Calculated properties

Calculations on a pair made of substitutional Hf on the Zr site and substitutional Mg on the Zr site in monoclinic ZrO2 (charge -1, spin 1/2, about C1 symmetry, nucleus: Zr with 7 O at 2.05 to 2.26 Å, 4.73 Å from the atom with the most spin) with DD-PBE0 on HSE06 geometries (remark: this charge is never the stable one) yield a CQ(⁹¹Zr) of -25.3 MHz and a ∫(ρ↑ − ρ↓) dV over the atom's Voronoi cell of 0.001 electrons.
Calculations on a pair made of substitutional N on the O site and substitutional N on the O site in zircon-type ZrSiO4 (charge +1, spin 1/2, about C1 symmetry, nucleus: Zr with 6 O at 2.06 to 2.42 Å and 2 N at 2.16 to 2.25 Å, 2.16 Å from the atom with the most spin) with HSE06 hybrid DFT (remark: a lower, rearranged state exists) yield a CQ(⁹¹Zr) of -33.8 MHz, a η_EFG of 0.52, a ∫(ρ↑ − ρ↓) dV over the atom's Voronoi cell of 0.007 electrons, a l = 0 projected spin population in the atom's PAW sphere of -0.001 electrons, a local p-channel spin population (PAW-sphere projection) of 0.001 electrons and an atomic d spin population ρd (PAW sphere) of 0.003 electrons.
Calculations on a pair made of substitutional Al on the Hf site and substitutional Ga on the Hf site in HfZrO4 (Pc, No. 7) (polar orthorhombic phase, Hf and Zr in alternate (001) planes, charge -1, spin 1/2, about C1 symmetry, nucleus: Zr with 7 O at 2.02 to 2.31 Å, 2.22 Å from the atom with the most spin) with DD-PBE0 on HSE06 geometries (remark: this charge is never the stable one; the sign means little, as η is near 1) yield a CQ(⁹¹Zr) of -33.5 MHz.
Calculations on a pair made of substitutional Sc on the Hf site and substitutional Zr on the Hf site in monoclinic HfO2 (charge 0, spin 1/2, about C1 symmetry, nucleus: Zr with 7 O at 2.02 to 2.28 Å, part of the defect, 3.77 Å from the atom with the most spin) with DD-PBE0 on HSE06 geometries yield a CQ(⁹¹Zr) of -23.3 MHz and a ∫(ρ↑ − ρ↓) dV over the atom's Voronoi cell of -0.001 electrons.